First-principles data

Ag4CuPd (space group C2/m, No. 12)
functional: r2SCAN
small-sphere absorption in water over the 400–700 nm range: 30 μm²/μm³
small-sphere absorption in water over the 700–1350 nm range: 3.4 μm²/μm³

LaSSe (space group P2_1/c, No. 14)
functional: r2SCAN
number of electrons in occupied 5d states per La atom: 1.7
number of electrons in occupied 4f states per La atom: 0.2
normalized first moment of the occupied La 4f projected density of states about the VBM: -2.40 eV
number of electrons in occupied 4p states per Se atom: 4.2
normalized first moment of the occupied Se 4p projected density of states about the VBM: -3.39 eV
number of electrons in occupied 3p states per S atom: 4.7

AuNi6Zn5 (space group P2/m, No. 10)
functional: r2SCAN
small-sphere absorption in water over the 400–700 nm range: 22 μm²/μm³
small-sphere absorption in water over the 700–1350 nm range: 4.9 μm²/μm³

BiLa12Ru6 (space group Im-3, No. 204)
functional: r2SCAN
lanthanum electric field gradient (Vzz): -12.3 ×10²¹ V/m²
asymmetry parameter of the electric field gradient at La: 0.36
size of the La NMR quadrupolar coupling CQ: 61.3 MHz
highest La NQR frequency: 13.0 MHz
ruthenium electric field gradient (Vzz): 6.03 ×10²¹ V/m²
asymmetry parameter of the electric field gradient at Ru: 0.98

In3Mg3Pt (space group P6_3/mmc, No. 194)
functional: r2SCAN
average Mg Bader charge: 1.50 e
average Pt Bader charge: -3.43 e
average In Bader charge: -0.35 e

FLa3O8Si2 (space group C2/c, No. 15)
functional: HSE06
calculated smallest valence-to-conduction band separation at the same k-point: 6.61 eV
calculated band gap including spin-orbit coupling: 6.60 eV

CoRh3Sc4 (space group Pmmm, No. 47)
functional: r2SCAN with spin–orbit coupling
orbital moment μL of Co for spins parallel to the a axis: 0.044 μB
orbital contribution to the Co magnetic moment with spins oriented along the c axis: 0.041 μB

Cu2Zn9Zr (space group P6/mmm, No. 191)
functional: r2SCAN
plasma energy ħω_p: 5.55 eV
rms electron group velocity at EF: 8.18 ×10⁵ m/s
resistivity–mean free path product (ρλ): 14.6 ×10⁻¹⁶ Ω m²
smallest intraband plasma frequency: 4.60 eV
plasma frequency along the direction where it is highest: 7.09 eV
ρλ product along the best axis: 9.76 ×10⁻¹⁶ Ω m²

AuSnSr (space group Pnma, No. 62)
functional: r2SCAN
NN Au–Sn separation: 2.78 Å
NN Sr–Au separation: 3.28 Å
NN Sr–Sn separation: 3.34 Å

TaCo2Cu (space group P4/mmm)
functional: r2SCAN
density of states at the Fermi level with spin-orbit coupling: 0.12 per eV per atom
cohesive energy with SOC: 5.18 eV atom⁻¹

Rh3Y4 (space group R-3m, No. 166)
functional: r2SCAN
wavelength of the dip in reflectivity: 410 nm
reflectance at the local minimum of the reflection spectrum: 35 %

Pt4V (space group I4/m, No. 87)
functional: r2SCAN
plasma energy ħω_p: 3.21 eV
rms electron group velocity at EF: 2.32 ×10⁵ m/s
resistivity–mean free path product (ρλ): 12.1 ×10⁻¹⁶ Ω m²
smallest intraband plasma frequency: 3.19 eV
plasma frequency along the direction where it is highest: 3.25 eV
ρλ product along the best axis: 12.1 ×10⁻¹⁶ Ω m²

AsBi2La6Se3 (space group C2/m, No. 12)
functional: r2SCAN+rVV10
ρλ product along the least favorable axis: 37.2 ×10⁻¹⁶ Ω m²

BiS4SbTl2 (space group Imma, No. 74)
functional: r2SCAN+rVV10
interband part of Im ε(ω) at a photon energy of 0.5 eV: 1.9
interband part of Im ε(ω) at a photon energy of 0.75 eV: 2.6
interband part of Im ε(ω) at a photon energy of 1 eV: 3.9
interband part of Im ε(ω) at a photon energy of 1.25 eV: 5.5
interband part of Im ε(ω) at a photon energy of 1.5 eV: 8.6
interband part of Im ε(ω) at a photon energy of 2 eV: 12

Ta3CoGa2C (space group Fd-3m)
functional: r2SCAN
carbon electric field gradient (Vzz): -0.40 ×10²¹ V/m²
asymmetry parameter of the electric field gradient at C: 0.00

Ge2HfTiV2 (space group I4mm, No. 107)
functional: r2SCAN
shear modulus of elasticity: 77.0 GPa
Young modulus: 196 GPa
ν: 0.27
mass density: 8.24 g/cm³
inverse volume compressibility: 141 GPa
universal anisotropy index A^U: 2.7

AcHF4 (space group Cmcm)
functional: r2SCAN
heat of formation: -3.56 eV atom⁻¹

V7Sn (space group I4/mmm)
functional: r2SCAN
interband part of Im ε(ω) at a photon energy of 0.5 eV: 61
interband part of Im ε(ω) at a photon energy of 0.75 eV: 46
interband part of Im ε(ω) at a photon energy of 1 eV: 45
interband part of Im ε(ω) at a photon energy of 1.25 eV: 42
interband part of Im ε(ω) at a photon energy of 1.5 eV: 33
interband part of Im ε(ω) at a photon energy of 2 eV: 22

Cl6Cs2HoRb (space group P2_1/c, No. 14)
functional: r2SCAN+rVV10
electron effective mass at 3° from the normal to the ab plane: 1.8 m_e
electron effective mass along b: 2.4 m_e
effective electron mass at 3° to the a direction: 3.4 m_e

AsAuO8P2 (space group C2/m, No. 12)
functional: r2SCAN shifted to the HSE06 gap with spin–orbit coupling
threshold energy for direct absorption of 1 per micrometer: 2.94 eV
calculated absorption onset relative to the band gap: 0.21 eV
threshold energy for direct absorption of 10 per micrometer: 5.93 eV
absorption coefficient at 589 nm from direct transitions: 0.00 per μm
photovoltaic efficiency limit of a 0.5 μm film from direct optical transitions: 5.0 %

F3FeO (space group P-1, No. 2)
functional: HSE06
calculated smallest valence-to-conduction band separation at the same k-point: 2.91 eV

SrRhGa4 (space group Pmma)
functional: r2SCAN
remark: metallic, and in good metals electrons carry most of the heat
electronic thermal conductivity LσT at 300 K (Wiedemann–Franz): 22 W m-1 K-1
bulk/shear modulus ratio: 1.81
compressional wave velocity: 4.18 km s⁻¹
S-wave velocity VS: 2.35 km s⁻¹
mean sound speed: 2.62 km s⁻¹
Debye temperature θD: 290 K
κ_min: 0.69 W m-1 K-1

GaOsThY (space group Amm2, No. 38)
functional: r2SCAN
gallium electric field gradient (Vzz): 0.57 ×10²¹ V/m²
asymmetry parameter of the electric field gradient at Ga: 0.99
size of the Ga NMR quadrupolar coupling CQ: 2.35 MHz
highest Ga NQR frequency: 1.36 MHz

MnNaO8Se2 (space group C2/m, No. 12)
functional: r2SCAN
ΔE to next VB (same spin): 1.01 eV